| formula | space group | system | method | result |
|---|---|---|---|---|
| InRh2Sc | Fm-3m | - | DFT-r2SCAN | mean atomic volume 16.3 Å3/atom |
| B33 NiTi(110) surface | Cmcm | spin-paired calculation | DFT-r2SCAN | surface energy 2.31 J/m2 |